Ni8N(111) in Fm-3m, #225 (film thickness 4.1 Å) was studied in optPBE-vdW, where its work function equals 5.31 eV.
Within PBEsol, the (001) surface of ZrBi in P4/nmm (12.6 Å film) is found to have a work function of 4.49 eV.
V3Ir(110) in Fm-3m, #225 (film thickness 4.2 Å) was studied in r2SCAN, where its work function equals 4.68 eV.
Within PBEsol, Mn3Co(110) in P4/mmm, #123 (film thickness 5.9 Å) (remark: doubtful) is found to have a work function of 4.92 eV.
Within HSE06, CrRh2(010) in Cmcm, #63 (film thickness 6.8 Å) is found to have a work function of 4.85 eV.
Within r2SCAN, LaNiGe2(001) in Pnma, #62 (film thickness 10.5 Å) is found to have a work function of 3.77 eV.
The (010) surface of TiRu3P2 in Pmc21 (20.4 Å film) was studied in r²SCAN+D3(BJ), where its work function equals 3.99 eV.
A sheet of NiSe in P-3m1 (4 layers) was studied in BEEF-vdW, where its work function equals 5.01 eV.
hexagonal zirconium(II) oxide(10-11) in P-62m, #189 (film thickness 7.8 Å) was studied in LDA, where its work function equals 3.55 eV.
Within WC, the (001) facet of In (indium metal) in P4_132, #213 (film thickness 8.1 Å) is found to have a work function of 3.81 eV. Experimentally, In (tetragonal, In type, I4/mmm) has a work function of 4.08 eV.
Within HSE06, the (11-20) surface of Ta4Al2CN in P-3m1 (4.5 Å film) is found to have a work function of 3.79 eV.
Within optPBE-vdW, Y2Cu2Ga(110) in Cmmm, #65 (film thickness 3.9 Å) is found to have a work function of 3.23 eV.
Within PBEsol, the (110) surface of Mg3Sc4Hf in P4/mmm (11.4 Å film) is found to have a work function of 3.50 eV.
Zr4Zn3Al(110) in P4/mmm, #123 (film thickness 8.6 Å) was studied in r2SCAN, where its work function equals 3.84 eV.
A film, in (001) orientation, of Y2Pt6Al (roughly 12 angstroms thick, using the ordered phase's crystallographic axes, outermost platinum atoms replaced by palladium) was studied in AM05, where its work function equals 4.21 eV.
Sc4RuZnGa2(10-10) in R-3m, #166 (film thickness 6.7 Å) was studied in r²SCAN+SOC, where its work function equals 3.52 eV.
Within PBEsol, a (110) film of MgRuGa (about 14 Å thick, with Al for the outermost Ga) is found to have a work function of 4.30 eV.
Within vdW-DF-cx, RbMnVBr6(11-20) in P312, #149 (film thickness 13.3 Å) (remark: doubtful) is found to have a work function of 5.42 eV.
Within HSE06, the (110) surface of Ti5Mo3 in P4/mmm (11.2 Å film) is found to have a work function of 4.55 eV.
Within PBEsol, SrMg4(110) in I4/m, #87 (film thickness 15.2 Å) is found to have a work function of 3.70 eV.
CaAu2GaGe(100) in P4/nmm, #129 (film thickness 4.3 Å) was studied in PBEsol, where its work function equals 3.72 eV.
Within r2SCAN, PtCuAl3(11-20) in P3m1, #156 (film thickness 4.2 Å) is found to have a work function of 4.75 eV.
The (11-20) surface of Hf2GaN in R-3m (6.4 Å film) was studied in HSE06, where its work function equals 3.32 eV.
Pt2AgZn2(100) in P4/mbm, #127 (film thickness 11.0 Å) was studied in SCAN+rVV10 (remark: doubtful: the k-mesh, or the interpolation on it, may be too coarse), where its work function equals 4.85 eV.
Within r²SCAN+SOC, the (101) surface of TiNb2 in I4/mmm (12.4 Å film) is found to have a work function of 3.53 eV.
Within LDA, AgCu5(010) in Cmmm, #65 (film thickness 21.9 Å) is found to have a work function of 4.64 eV.
Y2Ni2Ga(010) in Immm, #71 (film thickness 5.3 Å) was studied in r²SCAN+rVV10, where its work function equals 3.80 eV.
Within r2SCAN, a 2D form of ZrSnS2Se2 (biaxial strain ε∥ = -0.5%) (remark: doubtful) is found to have a work function of 6.23 eV.
Ca6O5F(010) in C2/m, #12 (film thickness 5.1 Å) was studied in r²SCAN+D3(BJ), where its work function equals 2.38 eV.
PtPd3(11-20) in P-6m2, #187 (film thickness 6.8 Å) was studied in PBEsol, where its work function equals 4.89 eV.
The (101) surface of Sc3NiZn2 in P4/mmm (12.3 Å film) was studied in SG4, where its work function equals 3.16 eV.
Within HSE06, a film, in (001) orientation, of Au4Cu2Zn3 (film thickness ~12 Å, plane indexed on the ordered lattice) is found to have a work function of 4.44 eV.